the first intermediate in the aqueous cleavage of the Si-H bond of SiH2(SiH3)-H (a cluster model of silicon) by OH⁻, 3 further explicit waters, etchant at 1 mol/L, associative path; at this point: adduct
functional: B3LYP-D4/C-PCM
d(Si–H) for the bond to the leaving group: 1.498 angstrom
d(Si–O) of the new bond: 1.915 angstrom
angle between the newly formed bond and the leaving-group bond: 85 deg

outward diffusion of H at the Ru/Si-terminated CsCl-type RuSi(110) surface, 1.4 H atoms/nm², from its most stable site up to 2.15 Å deep to that on the surface, no tunneling
functional: rev-vdW-DF2 + harmonic transition-state theory
remark: not checked against measurements
base-10 logarithm of the rate constant in s⁻¹ at 200 °C: 12.7
base-10 logarithm of the rate constant in s⁻¹ at 300 °C: 12.8
base-10 logarithm of the rate constant in s⁻¹ at 400 °C: 12.9